First-principles data

crystal; space group; functional; density [g/cm³]; energy above competing phases [meV/atom]; cohesive energy [eV/atom]; states at Fermi level [per eV per atom]
tetragonal Ir5Sn7; P-4n2, no. 118; r²SCAN; 12.34; 144; 5.00; 0.67